When a surface Mg atom (bonded to 5 O, and to F of the adsorbate; 0.1 Å above the adsorbate-free surface's top heavy atom; one of 4 alike) beside the adsorbed product of the step WF6 → WF5* + F* on clean MgO(100) slab (surface coverage 0.71 nm⁻²) is calculated with r2SCAN ΔSCF on r2SCAN+rVV10 geometries (remark: its lab check passed, but had no case like this; its calibration, in a metal, may not carry over; the product may have lower forms), the Mg 2p3/2 core-level binding energy (CLBE, from the surface's pre-adsorption vacuum level, aligned to one measured peak) is 53.80 eV.